{"formula": "Ag3BiSe4", "sg": "P21/c", "xc": "r2SCAN", "ε_elec from r2SCAN": 15.06}
{"formula": "YbCl2", "sg": "Pbca", "xc": "r2SCAN", "ε_elec from r2SCAN": 3.71}